Computed values

compound	space group	system	observed	theory	remark	result
Pd2Si (palladium silicide)	P31m	silicon-site gallium (Ga_Si) (site 2 of 2), substituted fraction x = 1/9	-	optB86b-vdW	-	density of states within about 0.4 eV of the Fermi level 0.260 states/eV per atom
Hf3Rh2Al3	P-62m	neutral H interstitial, 24-atom cell	-	PBEsol	-	density of states within about 0.4 eV of the Fermi level 0.453 states/eV per atom
orthorhombic La2CoO4	-	-	ordered moment = 2.9 μB (for Co)	r2SCAN	-	density of states within about 0.4 eV of the Fermi level 0.133 states/eV per atom; spin polarisation near the Fermi level -56.92 %; largest spin moment on one atom 2.474 μB
Ba15LaBi4Se8 (barium lanthanum bismuth selenide)	Pm	-	-	WC	-	density of states within about 0.4 eV of the Fermi level 0.670 states/eV per atom
AgCu2SbTe4	I-42m	tellurium-site iodine (I_Te), substituted fraction x = 1/20	-	r2SCAN	-	density of states within about 0.4 eV of the Fermi level 0.344 states/eV per atom
CaPt5Sb (calcium platinum antimonide)	P-1	antimony-site tin (Sn_Sb), substituted fraction x = 1/6	-	r2SCAN	doubtful: the cells may differ in a second way, such as a distortion that only some of them made, so their differences needn't come from the stated change	density of states within about 0.4 eV of the Fermi level 0.595 states/eV per atom
PuSb2 (plutonium antimonide)	Cmce	-	-	PBEsol	-	density of states within about 0.4 eV of the Fermi level 2.368 states/eV per atom; spin polarisation near the Fermi level 80.48 %; largest spin moment on one atom 4.871 μB
TiRh2Sn	Immm	-	-	optB88-vdW	-	density of states within about 0.4 eV of the Fermi level 0.650 states/eV per atom
BaMg4Ge2Si	P4/mmm	neutral silicon-site vacancy (V_Si), 32-site supercell	-	MGGAC	-	density of states within about 0.4 eV of the Fermi level 0.180 states/eV per atom
Mg3YCu8	Cm	-	-	HSE06	-	density of states within about 0.4 eV of the Fermi level 0.382 states/eV per atom
La5Rh2Ge	Fmmm	-	-	r2SCAN+SOC	-	density of states within about 0.4 eV of the Fermi level 0.847 states/eV per atom
Ir-Rh-Pt compound Ir2Rh3Pt2	P-1	-	-	vdW-DF3-opt2	-	density of states within about 0.4 eV of the Fermi level 1.361 states/eV per atom
CaFe2Si2 (calcium iron silicide)	Fmmm	-	-	PBEsol+U+SOC	-	density of states within about 0.4 eV of the Fermi level 0.889 states/eV per atom; largest spin moment on one atom 0.714 μB; largest orbital moment on one atom, in size 0.020 μB
NiPt3Ge2 (nickel platinum germanide)	Pmc21	-	-	HSE06	-	density of states within about 0.4 eV of the Fermi level 0.227 states/eV per atom
Ti2InN	P63/mmc	Er substituting for Ti, 1 in 16	-	r2SCAN	-	density of states within about 0.4 eV of the Fermi level 0.596 states/eV per atom; spin polarisation near the Fermi level -12.99 %; net spin moment of the cell 2.527 μB; largest spin moment on one atom 2.700 μB
Sc3ZrO6 (scandium zirconium oxide)	P21/m	neutral scandium-site vacancy (V_Sc) (site 1 of 3), 40-site supercell	-	r2SCAN+rVV10	-	density of states within about 0.4 eV of the Fermi level 0.056 states/eV per atom